DFT results

1. KGaSiO₄ (P6₃): LDA (remark: doubtful: it includes the strain energy of another functional's geometry) ΔEf -2.5 eV atom⁻¹
2. MgCd₂Zn₃O₆ (Cm): PBEsol ΔEf -1.5 eV atom⁻¹
3. W₃NbGeSi₇ (I4mm): PET-OMAD-S (machine-learned potential) ΔEf -0.4 eV atom⁻¹
4. Ag4CuInSn2 (Pm): PBE ΔEf 0.0 eV atom⁻¹
5. In₃AlPAs₃ (P3m1): PBEsol ΔEf -0.2 eV atom⁻¹
6. Ti₂SSe₂Te (P3m1): rev-vdW-DF2 ΔEf -1.0 eV atom⁻¹
7. half-Heusler yttrium palladium bismuthide (F4̄3m): SCAN ΔEf -1.1 eV atom⁻¹
8. In6NSb5 (Pm): PBEsol ΔEf 0.1 eV atom⁻¹